Calculations on CoLa2Ba (R3m) with PBEsol yield an electronic DOS in a window of about ±0.2 eV centered on the Fermi energy of 0.984 states/eV per atom, a ⟨v_F⟩ of 2.768 10⁵ m/s, an isotropic shear modulus μ (Hill approximation) of 8.88 GPa, a VRH-averaged elastic modulus E of 23.42 GPa, a c11 of 39.72 GPa and a c12 of 22.75 GPa.

With HSEsol, we obtain for InY2N(001) (Cmcm) (4.8 Å film) a work function φ of 2.94 eV.

With r2SCAN, we obtain for In2IrBa(001) (Cmcm) (4.0 Å film) an average nearest-neighbor distance of 2.803 Å, an extent of the slab's atomic coordinates along the surface normal of 3.007 Å and a shortest interatomic distance of 2.729 Å.

With SCAN+rVV10, we obtain for a neutral indium monovacancy (site 1 of 3) in GaIn2P3 (Pmm2) (24-atom cell, from the pure elements) (remark: doubtful: it includes the strain energy of another functional's geometry) a formation energy E_f of 4.46 eV.